Calculated properties

We ran rev-vdW-DF2 on SiCl$_{2}$* on Co/Si-terminated CoSi(100) with Si* preadsorbed at 16.2 nm⁻² (surface cell area 1.17 nm²) (remark: the surface itself rearranges; the layer rearranges into a lower form than its reference; the layer is metastable) and found that its d$_{min}$(Si_ads-Si_surf) is 2.36 angstrom and its d(Cl–Si) in the adsorbate is 2.08 angstrom.